## zirconium nitride in Fm-3m, #225, under [210] uniaxial tensile stress
r²SCAN results
volume change at 1% tensile strain: 0.5 %
volume change at 2.5% tensile strain: 1.3 %
volume change at 5% tensile strain: 2.6 %
volume change at 7.5% tensile strain: 3.9 %
volume change at 10% tensile strain: 5.3 %
volume change at 12.5% tensile strain: 6.7 %